First-principles data

RPBE//rev-vdW-DF2 predicts that adsorbed Al(CH3)3 on NiAl(110) (mixed Al/Ni termination, Cl precoverage 7.5 nm⁻²) (0.94 nm² cell) (remark: a rough estimate, and no saddle) has an energy barrier for the molecule to penetrate the adlayer, relative to the gas phase of 1.73 eV.